| Compound | Symmetry | Case | Functional | Remark | Result |
|---|---|---|---|---|---|
| AuCoNbY | #38 | P = 6 GPa | DFT (LDA) | - | near-Fermi-level density of states (DOS, window half-width ≈ 0.2 eV) 0.515 states/eV per atom; average Fermi velocity 3.393 10⁵ m/s |
| W$_3$Nb$_2$C$_2$N$_3$ | #6 | - | WC | - | near-Fermi-level density of states (DOS, window half-width ≈ 0.2 eV) 0.178 states/eV per atom |
| NiPdMnFe | #47 | - | DFT-PBE | - | near-Fermi-level density of states (DOS, window half-width ≈ 0.2 eV) 1.010 states/eV per atom; average Fermi velocity 3.190 10⁵ m/s; near-E$_F$ spin polarization -58.02 %; maximum atom-resolved spin moment 3.492 μB |
| WTaSe$_4$ | - | isolated sheet, in the TaWS$_4$ lattice | DFT (LDA) | - | near-Fermi-level density of states (DOS, window half-width ≈ 0.2 eV) 0.663 states/eV per atom |
| FeScLa$_2$O$_6$ | #123 | - | DFT-PBEsol | - | near-Fermi-level density of states (DOS, window half-width ≈ 0.2 eV) 0.358 states/eV per atom; near-E$_F$ spin polarization -75.58 %; maximum atom-resolved spin moment 2.139 μB |
| SnGe | #119 | (001)-plane biaxial strain: +2.4% | LAK | - | near-Fermi-level density of states (DOS, window half-width ≈ 0.2 eV) 0.055 states/eV per atom |
| SnAu$_4$Sb | #146 | P = 8 GPa | LAK | - | near-Fermi-level density of states (DOS, window half-width ≈ 0.2 eV) 0.308 states/eV per atom |
| AgMo$_3$ | #223 | - | PBEsol+SOC | - | near-Fermi-level density of states (DOS, window half-width ≈ 0.2 eV) 0.753 states/eV per atom |
| rhombohedral Sb | - | - | DFT-r2SCAN | doubtful | near-Fermi-level density of states (DOS, window half-width ≈ 0.2 eV) 0.053 states/eV per atom; total-energy difference E − E_Pm$\bar{3}$m -80.26 meV/atom |
| In$_2$SbBi | #99 | - | r2SCAN+D3(BJ) | - | near-Fermi-level density of states (DOS, window half-width ≈ 0.2 eV) 0.222 states/eV per atom; average Fermi velocity 7.013 10⁵ m/s |
| Cr$_4$KCsAs$_4$ | #12 | P = 4 GPa | DFT-PBE | - | near-Fermi-level density of states (DOS, window half-width ≈ 0.2 eV) 0.312 states/eV per atom |
| WTaN | #156 | - | PW91 | - | near-Fermi-level density of states (DOS, window half-width ≈ 0.2 eV) 0.606 states/eV per atom; average Fermi velocity 6.010 10⁵ m/s |
| Ni$_4$ZrSrP$_4$ | #12 | P = 9 GPa | DFT-r2SCAN | - | near-Fermi-level density of states (DOS, window half-width ≈ 0.2 eV) 0.294 states/eV per atom |
| Ti$_2$W$_2$Si$_3$Ge | #25 | +2% biaxial strain parallel to (010), zero out-of-plane strain | SCAN | - | near-Fermi-level density of states (DOS, window half-width ≈ 0.2 eV) 0.392 states/eV per atom |
| InGa$_2$SbBi$_2$ | #156 | - | DFT-r2SCAN | - | near-Fermi-level density of states (DOS, window half-width ≈ 0.2 eV) 0.045 states/eV per atom |
| Co2FeMg | P4/mmm | - | DFT-PBE | - | near-Fermi-level density of states (DOS, window half-width ≈ 0.2 eV) 0.876 states/eV per atom; average Fermi velocity 2.266 10⁵ m/s; near-E$_F$ spin polarization -39.91 %; maximum atom-resolved spin moment 2.623 μB |
| TaWB2 | R-3m | - | DFT-PBE | - | near-Fermi-level density of states (DOS, window half-width ≈ 0.2 eV) 0.349 states/eV per atom; average Fermi velocity 5.095 10⁵ m/s |
| W$_6$Ta | #69 | - | DFT-PBEsol | - | near-Fermi-level density of states (DOS, window half-width ≈ 0.2 eV) 0.394 states/eV per atom |
| NbTiO$_4$ | #65 | +3% strain along [001], no Poisson relaxation | DFT-PBEsol | - | near-Fermi-level density of states (DOS, window half-width ≈ 0.2 eV) 0.657 states/eV per atom |
| Zn$_4$PtMn$_3$ | #65 | - | WC | - | near-Fermi-level density of states (DOS, window half-width ≈ 0.2 eV) 0.643 states/eV per atom; near-E$_F$ spin polarization -50.55 %; maximum atom-resolved spin moment 3.270 μB |
| Zn2Ga2Te5 | P-3m1 | - | PBE+D3 | - | near-Fermi-level density of states (DOS, window half-width ≈ 0.2 eV) 0.407 states/eV per atom |
| TiSe$_2$ | - | isolated sheet | DFT-PBEsol | - | near-Fermi-level density of states (DOS, window half-width ≈ 0.2 eV) 0.306 states/eV per atom |
| NbZrCN | #160 | - | MS2 | - | near-Fermi-level density of states (DOS, window half-width ≈ 0.2 eV) 0.322 states/eV per atom; average Fermi velocity 6.877 10⁵ m/s |
| GaSc$_3$B | #221 | P = 6 GPa | DFT-r2SCAN | - | near-Fermi-level density of states (DOS, window half-width ≈ 0.2 eV) 0.984 states/eV per atom |